Simulation summary

AlOSc₃ [Pm-3m]
functional: r2SCAN
formation enthalpy: -1.56 eV atom⁻¹

delafossite CuO₂Sc [R-3m]
functional: r2SCAN
K0: 150 GPa

IrMgNi₁₄ [Amm2]
functional: r2SCAN
3d-projected electron count per Ni site in the occupied bands: 8.8
Ni 3d-band center vs. EF (occupied states): -2.23 eV
5d-projected electron count per Ir site in the occupied bands: 8.2
Ir 5d-band center vs. EF (occupied states): -3.48 eV

zabuyelite (CLi₂O₃)
functional: r2SCAN
second-order elastic constant C44: 24.7 GPa
second-order elastic constant C55: 20.2 GPa
second-order elastic constant C66: 54.4 GPa
second-order elastic constant C15: 24.3 GPa
second-order elastic constant C25: 12.5 GPa
second-order elastic constant C35: -3.7 GPa

MnPd8Pt2 [C2/m]
functional: r2SCAN
magnetic polarization J: 0.50 T
spin polarization ratio at the Fermi level: -35 %

BS₂ [P2₁/c]
functional: r²SCAN+rVV10 shifted to the HSE06 gap
threshold energy for direct absorption of 1 per micrometer: 3.41 eV
calculated absorption threshold measured from the band-gap energy: 0.14 eV
threshold energy for direct absorption of 10 per micrometer: 3.64 eV
direct contribution to the absorption coefficient at 589 nm: 0.00 per μm
ideal solar cell efficiency for a 0.5 μm thick absorber with direct absorption only: 1.6 %

AsP₂Zr₃ [P6₃/mmc]
functional: r2SCAN
unscreened Drude plasma energy: 3.93 eV
minimum unscreened ħω_p over polarizations: 3.73 eV
lowest-energy plasmon: 18.80 eV
−ε1/ε2 at 633 nm: 0.45
solar-weighted absorptance of an optically thick sample: 41 %
light transmittance τv of a 10 nm layer: 40 %

ordered ZnGa₄.₅Al₀.₅ [P4/mmm]
functional: r2SCAN
(ρλ)_max (worst transport axis): 6.57 ×10⁻¹⁶ Ω m²